two-layer pseudowollastonite (CaSiO3) (space group C2/c), Mg substituting for Ca (site 2 of 2), 1 in 6 / r2SCAN meta-GGA / substitution energy 1.90 eV
WNbS4 (space group Cm, #8) / r2SCAN meta-GGA / density of states within about 0.4 eV of the Fermi level 0.354 states/eV per atom
GaIn3Se2S2 (space group Pm, #6), 2D sheet, 1 layer / r2SCAN+D3(BJ) (remark: doubtful) / ionization potential 6.45 eV
LaY2Ga3N6 (space group C2) / RS-DDH / calculated band gap 3.59 eV